Calculated properties

At the rev-vdW-DF2 level, Pb substituting for Se in free-standing monolayer 2H-WSe₂ (remark: not checked against measurements) shows a formation energy when neutral (from fcc Pb and solid Se) of 2.90 eV.

At the r2SCAN+rVV10 level, Os substituting for Mo in free-standing monolayer 2H-MoTe₂ (remark: not checked against measurements) shows a defect formation energy in the neutral charge state, with chemical potentials set by hcp Os and bcc Mo of 1.93 eV.

According to HSE06 hybrid DFT, the cross-layer P_SV_S complex in suspended monolayer 2H-MoS₂ (remark: not checked against measurements) has a formation energy when neutral (from black P and α-S) of 4.75 eV.

According to HSE06 hybrid DFT, h-BN (monolayer, free-standing), defect: Re_B (remark: depends on the cell's size; a hybrid suits the metal reservoir poorly; not checked against measurements) has a formation energy when neutral (from hcp Re and α-B) of 8.67 eV.

According to HSE06 hybrid DFT, the tungsten vacancy in an isolated 2H-phase WS₂ monolayer stretched biaxially by 4% (remark: not checked against measurements) has a formation enthalpy of the neutral defect with respect to bcc W of 6.42 eV, a formation energy of the neutral defect under W-rich conditions of 6.42 eV and a formation energy of the neutral defect under S-rich conditions of 3.83 eV.

According to rev-vdW-DF2, Al substituting for Mo in free-standing monolayer 2H-MoSe₂ (remark: not checked against measurements) has a charge-neutral formation energy from face-centered cubic aluminum and body-centered cubic molybdenum of 2.80 eV.